Computed values

| Formula | Symmetry | Case | Method | Result |
|---|---|---|---|---|
| WRu4Ir | Amm2 | - | PBEsol | density of states within about 0.2 eV of the Fermi energy 0.822 states/eV per atom |
| Hf6VSiC4 | P-6m2 | with the lattice vectors of Ti6VSiC4 | r2SCAN | spin polarization around the Fermi energy 17.79 % |
| Sn2PtS5Se | P3m1 | +0.5% uniaxial strain parallel to [0001] | HSE06@PBE | theoretical energy band gap 1.15 eV |
| CSi7 | R3 | - | Tersoff (force field) | mean atomic volume 15.6 Å³/atom |
| ScCu3In2O6 | C2/m | +0.8% biaxial strain in the (001) plane | PET-OMat-S (machine-learned potential) | strain energy 0.976 meV atom⁻¹; average in-plane stress (tensile positive) 1.390 GPa |
| FePdAgIn | F-43m | pressurized to 4 GPa | SCAN | density of states at the Fermi level 0.465 states/eV per atom; average Fermi velocity 5.679 10⁵ m/s; spin polarization around the Fermi energy -38.15 %; largest atomic spin magnetic moment 3.184 μB |
| BaCoSnTe4 | I-4 | - | PET-OMat-S (machine-learned potential) | E_form -0.43 eV per atom |
| WO3 | P-42_1m | under biaxial strain of +1.5% in the (001) plane | PBE | strain perpendicular to the (001) plane -2.223 % |